First-principles data

AgAlSiSe4 (space group I-4), Zn substituting for Ag, 1 in 5; PBEsol; substitution energy: 0.71 eV
Al₅As₄Sb (space group Cm), Te replacing As (site 2 of 4), 1 out of 20; PET-OMat-S (machine-learned potential); substitution energy: 0.40 eV
calcium magnesium manganese selenide CaMg₂MnSe₄ (space group Fmmm), Bi replacing Se (next to 1 Ca, 4 Mg and 1 Mn), 1 out of 16; HSE06 (remark: doubtful: it includes the strain energy of another functional's geometry); substitution energy: 3.58 eV
strontium copper platinum oxide Sr₃CuPtO₆ (space group C2/c), Nb replacing Pt, 1 out of 4; PBEsol (remark: not the ground state); substitution energy: -6.72 eV
FeCo₂Ni intermetallic (space group P4/mmm), Ga replacing Fe, 1 out of 8; SevenNet-0 (machine-learned potential); substitution energy: -0.18 eV
stannite Cu₂CdGeSe₄ (space group I-42m), Pb replacing Ge, 1 out of 8; rev-vdW-DF2 (remark: doubtful: it includes the strain energy of another functional's geometry); substitution energy: 0.48 eV
wolframite-type MgWO₄ (space group P2/c), S replacing O (next to 1 W), 1 out of 16; LDA; substitution energy: 4.71 eV
magnesium cadmium zinc oxide MgCd₃Zn₂O₆ (space group Pm), Cu replacing Zn (site 1 of 2), 1 out of 4; WC (remark: doubtful: it includes the strain energy of another functional's geometry); substitution energy: 2.75 eV
Ti₃Sn intermetallic (space group Pm-3m), Lu replacing Ti, 1 out of 24; r2SCAN+SOC; substitution energy: 0.38 eV
Ti₂Rh intermetallic (space group I4/mmm), Li replacing Rh, 1 out of 9; HSE06; substitution energy: 2.77 eV
RbBrCl₂ (space group R-3m), Te replacing Br, 1 out of 12; SevenNet-0 (machine-learned potential); substitution energy: 0.40 eV
palmierite-type Ba₃Nb₂O₈, Er replacing Nb, 1 out of 4; r2SCAN (remark: doubtful: it includes the strain energy of another functional's geometry); substitution energy: 5.14 eV